tetragonal Ni₄Co₃Mn₃ (space group P4mm, tetragonal) by PBEsol+DMFT => max. long-lived d moment (PM state) 2.358 Bohr magnetons, maximum instantaneous local moment of a d shell 2.908 Bohr magnetons
AgAlSe2 (space group P-4m2), Cd substituting for Ag, 1 in 8 by DFT (PBEsol) => ΔE_sub 0.48 eV
tetragonal InZn₂Sc₃(110) slab (space group P4/mmm, tetragonal), t_film = 11.7 Å by DFT (PBEsol) => work function Φ 3.94 eV
triclinic Al₇Ag₃Y₃Ge (space group P1̄, triclinic), intermediate pair configuration by r2SCAN+SOC => mean density of states in a window of roughly ±0.4 eV centred on E_F 0.377 states/eV per atom
tetragonal Al₂Ga₃N₂P₃ (space group I4̄m2, tetragonal), neutral gallium self-interstitial (Gaᵢ), 50-atom simulation cell, with respect to the elemental phases by DFT (PBEsol) => energy of formation 1.67 eV
hexagonal Ga₆Au₃Sr₂ (space group P6̄2m, hexagonal) by MACE-MPA-0 (machine-learned potential) (remark: without LO-TO splitting) => highest-frequency Γ mode without LO–TO splitting 200 cm⁻¹
monoclinic In₄ScY₃N₈ (space group Cm, monoclinic), neutral interstitial oxygen (Oᵢ), supercell size: 32 atoms by HSE06 hybrid DFT => calculated largest eigenvalue gap in the neighborhood of the Fermi level 2.246 eV, calculated HOMO-LUMO energy gap ΔE_HL 2.246 eV
monoclinic Sc₅YP₆ (space group C2/m, monoclinic) by r2SCAN meta-GGA => mean density of states in a window of roughly ±0.4 eV centred on E_F 0.110 states/eV per atom
trigonal Sr₂CN₂F₂ (space group P3̄m1, trigonal) by HSE06 hybrid DFT => unit-cell edge length a 4.044 angstrom, c 8.360 angstrom, calculated density 3.552 g cm⁻³, ⟨d_NN⟩ 1.954 angstrom, closest atom–atom distance 1.226 angstrom
tetragonal PtLaAs(110) slab (space group I4₁md, tetragonal), t_film = 8.9 Å by DFT-LDA => work function Φ 3.90 eV
Cr2Ti4TaNbN8 (space group C2/m) by SevenNet-0 (machine-learned potential) => polycrystalline shear wave velocity 3.427 km s⁻¹, θ_D from elastic constants 536.2 K
MnFeSi (space group P-62m) by PET-OMat-S (machine-learned potential) => lowest zone-center optical phonon frequency (negative if imaginary) 143.8 cm⁻¹
hcp Mg (space group P63/mmc), neutral Mg vacancy, 36-atom cell by DFT-LDA => mean density of states in a window of roughly ±0.4 eV centred on E_F 0.357 states/eV per atom
monoclinic Ti₂Zr₃HfN₄ (space group Cm, monoclinic) by DFT (PBEsol) => volume 13.1 Å³/atom
tetragonal Cr₃Mo₄ (space group I4/mmm, tetragonal), tungsten incorporated on the chromium sublattice (W_Cr) (8-fold site), 1 of 15 replaced by HSE06 hybrid DFT => mean density of states in a window of roughly ±0.4 eV centred on E_F 0.499 states/eV per atom
monoclinic WNb₂S₅Se (space group Cm, monoclinic), neutral vacancy on the tungsten sublattice (V_W), supercell size: 36 atoms by rVV10 => mean density of states in a window of roughly ±0.4 eV centred on E_F 0.612 states/eV per atom
trigonal Fe₃Sr₃Si₂SbO₁₄ (space group P321, trigonal), zinc incorporated on the iron sublattice (Zn_Fe), 1 of 6 replaced by DFT (PBEsol) (remark: not the ground state) => net spin magnetic moment per cell 24 Bohr magnetons, maximum local spin moment 3.720 Bohr magnetons
Rb6HgS4 (space group P63mc) by HSE06 hybrid DFT => calculated largest eigenvalue gap in the neighborhood of the Fermi level 2.509 eV, calculated HOMO-LUMO energy gap ΔE_HL 2.509 eV
triclinic SbBrCl₃ (space group P1, triclinic), neutral vacancy on the chlorine sublattice (V_Cl) (site 4 of 6), supercell size: 30 atoms by HSE06+D3(BJ) => calculated largest eigenvalue gap in the neighborhood of the Fermi level 1.170 eV, calculated HOMO-LUMO energy gap ΔE_HL 1.092 eV, net spin magnetic moment per cell 1 Bohr magnetons, maximum local spin moment 0.302 Bohr magnetons
In2AsSb (space group Pmc21) by DFT (PBEsol) => E_f -0.11 eV/atom
cubic AuNi₄Hf (space group F4̄3m, cubic), cobalt incorporated on the nickel sublattice (Co_Ni), 1 of 16 replaced by MACE-MPA-0 (machine-learned potential) => ΔE_sub 0.38 eV
rhombohedral Ag₂Au₂Mg₃(0001) slab (space group R3̄m, rhombohedral), t_film = 13.4 Å by r2SCAN+SOC (remark: doubtful) => mean density of states in a window of roughly ±0.2 eV centred on E_F 0.267 states/eV per atom
orthorhombic InPdSr(001) slab (space group Pnma, orthorhombic), t_film = 8.5 Å by PET-OMat-S (machine-learned potential) => surface energy σ 0.68 J/m2
orthorhombic Zn₂Ti₂In₃ScN₂ (space group Fmmm, orthorhombic) by PET-OMat-S (machine-learned potential) => highest Γ-point phonon frequency of the simulation cell 566.6 cm⁻¹